Calculated properties

According to HSE06-D3(BJ)//r2SCAN+rVV10, the reaction MoO2(acac)* + H2 → MoHO(OH)(acac)* on amorphous Si3N4 with 4.3 NH2 and 4.3 NH per nm², carrying the product of N-H* + MoO2(acac)2 → N-MoO2(acac)* + Hacac (2.33 nm² supercell) (remark: not checked against measurements; its edge-sharing tetrahedra may be unusually reactive; one patch of a glass that a learned potential made; the precursor's own reaction is doubtful; the reference surface relaxed to a lower form; the slab has a lower form) has a reaction barrier from the adsorbed state of 1.63 eV, a TS energy relative to separated reactants of 1.55 eV and a ΔE_rxn (separated reactants → adsorbed products) of 0.41 eV.

According to transition-state theory on optB88-vdW//r2SCAN+rVV10, H2O adsorbed on a full inhibitor layer of trimethoxy(propyl)silane (bound by Si(nPr)(OMe)3 → SiC6H15O3* + ½ H2; 1.8 per nm²) on bare platinum(111) (in-plane cell area 1.67 nm², pressure of the gas 10 Pa) (remark: r2SCAN+rVV10 missed its lab check on layers' densities and losses) has a log10 of the equilibrium site occupancy (fraction of sites) by the intact molecule at 250 °C, neglecting reactions of -6.9.

At the optB88-vdW//r2SCAN+rVV10 level, the reaction O-H* + MoO2Cl2 → O-MoO2Cl* + HCl on Si0.5Ge0.5(100) with Si-OH and Ge-H on every dimer, zigzagging between the two sides of the row (1.22 nm² supercell) (remark: r2SCAN+rVV10 missed its lab check on barriers; a lower, reacted state exists; one random arrangement of the alloy) shows a reaction barrier from the adsorbed state of 0.63 eV.

At the r2SCAN+rVV10 level, the reaction MoO2Cl2 → MoO2Cl2* (between the inhibitors) at a full inhibitor layer of butanal (bound by butanal → C4H7O* + ½ H2; 6.1 per nm²), less one molecule per cell, on bare cobalt(0001) (1.47 nm² supercell) (remark: not checked against measurements; the inhibitors move aside, over an unknown barrier; the reference layer relaxed to a lower form; the top may be a constrained point on the way into the layer) shows a TS energy relative to separated reactants of 0.08 eV and a reaction barrier from the adsorbed state of 0.52 eV.